Task: estimate the HSE result for Na2ZnSnSe3S (Cm) (remark: doubtful: it includes the strain energy of another functional's geometry).
Answer: energy of mixing from Na2ZnSnS4 and Na2ZnSnSe4 in the I-42m structure 2.482 meV/atom